First-principles data

Sn(NH2)3⁻ formation through loss of neutral NH2 in DEA to gaseous Sn(NH2)4 by r2SCAN-D4//ωB97X-D3(BJ) (remark: not checked against measurements) → 0 K thermochemical limit for the reaction 0.94 eV
gas-phase dissociative electron attachment e⁻ + Ir(EtCp)(C2H4)2 → Ir(C2H4)2 + EtCp⁻ by r2SCAN-D4//ωB97X-D3(BJ) (remark: not checked against measurements) → 0 K thermochemical limit for the reaction 2.02 eV
gas-phase dissociative electron attachment e⁻ + Al(nPr)Cl2 → AlCl2⁻ + nPr by r2SCAN-D4//ωB97X-D3(BJ) (remark: not checked against measurements) → 0 K thermochemical limit for the reaction 0.98 eV
gas-phase dissociative electron attachment e⁻ + GaMe2(NH2) → GaMe(NH2)⁻ + CH3 by PBE0-D3(BJ)//ωB97X-D3(BJ) (remark: not checked against measurements) → 0 K thermochemical limit for the reaction 2.11 eV
electron-attachment-induced cleavage of vapor-phase AlH(NH2) into neutral Al(NH2) and the atomic hydrogen anion by CCSD(T)//ωB97X-D3(BJ) (remark: not checked against measurements) → 0 K thermochemical limit for the reaction 1.02 eV
free-electron attachment to vapor-phase ZnCl2(PH3) releasing one chlorine atom and leaving ZnCl(PH3)⁻ as a loosely bound adduct of its fragments by B2GP-PLYP-D3(BJ)//ωB97X-D3(BJ) (remark: not checked against measurements) → 0 K thermochemical limit for the reaction 2.50 eV
gas-phase SnF(NH2)2⁺ production via e⁻ + SnF(NH2)3 → SnF(NH2)2⁺ + NH2 + 2e⁻ by CCSD(T)//ωB97X-D3(BJ) (remark: not checked against measurements) → 0 K thermochemical limit for the reaction 10.74 eV
gas-phase ion-pair formation e⁻ + SnMeEt → SnEt⁺ + CH3⁻ + e⁻ by r2SCAN-D4//ωB97X-D3(BJ) (remark: not checked against measurements) → 0 K thermochemical limit for the reaction 9.09 eV
gas-phase dissociative ionization e⁻ + SnCl2(NMe2)2 → SnCl2(NMe2) + NMe2⁺ + 2 e⁻ by PBE0-D3(BJ)//ωB97X-D3(BJ) (remark: not checked against measurements; a ground state's spin is unsure; the ion is taken intact, though it has a lower isomer) → 0 K thermochemical limit for the reaction 10.64 eV
electron-attachment-induced cleavage of vapor-phase TeBr2 into neutral TeBr and the atomic bromine anion by B2GP-PLYP-D3(BJ)//ωB97X-D3(BJ) (remark: not checked against measurements) → 0 K thermochemical limit for the reaction -1.22 eV
gas-phase dissociative electron attachment e⁻ + InMe(SiH3) → InMe + SiH3⁻ by B2GP-PLYP-D3(BJ)//ωB97X-D3(BJ) (remark: not checked against measurements) → 0 K thermochemical limit for the reaction -0.18 eV
reaction POI2(g) + e⁻ → PI2⁺(g) + O⁻(g) + e⁻ by ωB97M-V//ωB97X-D3(BJ) (remark: not checked against measurements) → 0 K thermochemical limit for the reaction 11.50 eV